FeB-type HfSi in Pnma, -2% biaxial strain in the (001) plane by GGA-PBE -> maximum first-shell Si–neighbour separation r_max 2.869 Å, ε⊥ (normal to the (001) plane) 1.095 %
Si3C2Ge in Cm, at 9 GPa by GGA-PBEsol -> maximum first-shell Si–neighbour separation r_max 2.416 Å, ΔV/V0 -11.09 %
ordered Sn0.5Ge0.25Si0.25O2 in #6, under biaxial strain of +1.5% in the (001) plane by GGA-PBE -> maximum first-shell Si–neighbour separation r_max 1.947 Å, ε⊥ (normal to the (001) plane) -1.666 %
ordered Sn0.5Si2Ge1.5C in #8, +2% uniaxial deformation along [001] by GGA-PBEsol -> maximum first-shell Si–neighbour separation r_max 2.081 Å, mean ε_trans -0.326 %
SnSiO4 in P21, -1.5% biaxial strain in the (010) plane by GGA-PBEsol -> maximum first-shell Si–neighbour separation r_max 1.642 Å, ε⊥ (normal to the (010) plane) 0.363 %
ordered Li2MgSi0.5Sn0.5 in #35, +2% uniaxial deformation along [001] by GGA-PBEsol -> maximum first-shell Si–neighbour separation r_max 3.494 Å, mean ε_trans -0.643 %
ordered Sn0.125Si0.375Ge0.5 in #8, under biaxial strain of +0.8% in the (001) plane by GGA-PBE -> maximum first-shell Si–neighbour separation r_max 2.511 Å, ε⊥ (normal to the (001) plane) -0.337 %
SnGeSi4O12 in #5, P = 4 GPa by GGA-PBEsol -> maximum first-shell Si–neighbour separation r_max 1.637 Å, ΔV/V0 -9.765 %
Si5CGe4 in Imm2 by GGA-PBEsol -> maximum first-shell Si–neighbour separation r_max 2.375 Å
Ti3NiSi4 in Pmc21, +0.5% biaxial strain in the (001) plane by GGA-PBE -> maximum first-shell Si–neighbour separation r_max 2.786 Å, ε⊥ (normal to the (001) plane) -0.594 %
ordered Sn0.25Ge0.5Si0.25O2 in #47, -2% uniaxial deformation along [010] by GGA-PBE -> maximum first-shell Si–neighbour separation r_max 1.902 Å, mean ε_trans 0.305 %
Pt3CoGeSi3 in Pm, -1.5% biaxial strain in the (001) plane by r²SCAN -> maximum first-shell Si–neighbour separation r_max 2.736 Å, ε⊥ (normal to the (001) plane) 1.458 %
PdPtGeSi in Pm, +1% biaxial strain in the (001) plane by GGA-PBEsol -> maximum first-shell Si–neighbour separation r_max 2.945 Å, ε⊥ (normal to the (001) plane) -1.066 %
GeSi5N8 in Pm, -3% biaxial strain in the (001) plane by GGA-PBE -> maximum first-shell Si–neighbour separation r_max 1.762 Å, ε⊥ (normal to the (001) plane) 2.135 %
SnSi5Ge6 in #6, +1.6% uniaxial deformation along [100] by r²SCAN -> maximum first-shell Si–neighbour separation r_max 2.475 Å, mean ε_trans -0.294 %
ordered Ge0.5Si0.5O2 in #65, +1% uniaxial deformation along [100] by r²SCAN -> maximum first-shell Si–neighbour separation r_max 1.814 Å, mean ε_trans -0.126 %
WTi3Si3Ge in #6, under biaxial strain of +1.2% in the (001) plane by r²SCAN -> maximum first-shell Si–neighbour separation r_max 3.054 Å, ε⊥ (normal to the (001) plane) -0.935 %
PtPdNi2Si4 in Pm, +2.4% biaxial strain in the (010) plane by GGA-PBEsol -> maximum first-shell Si–neighbour separation r_max 2.734 Å, ε⊥ (normal to the (010) plane) -3.224 %
tantalum titanium silicide (Ta3TiSi8) in #21 by r²SCAN -> maximum first-shell Si–neighbour separation r_max 3.231 Å
ordered Zr0.5Ti0.5WSi2 in #25 by r²SCAN -> maximum first-shell Si–neighbour separation r_max 3.216 Å
C54-TiSi2 by r²SCAN -> maximum first-shell Si–neighbour separation r_max 2.793 Å
Sn4Si4C5Ge3 in Pm, -2.25% biaxial strain in the (100) plane by r²SCAN -> maximum first-shell Si–neighbour separation r_max 2.008 Å, ε⊥ (normal to the (100) plane) 1.346 %
Sr2PdZnSi6 in Cm, at 10 GPa by GGA-PBE -> maximum first-shell Si–neighbour separation r_max 2.467 Å, ΔV/V0 -9.820 %
cadmium zinc silicide (CdZnSi) in #187, P = 12 GPa by GGA-PBE (remark: doubtful) -> maximum first-shell Si–neighbour separation r_max 2.453 Å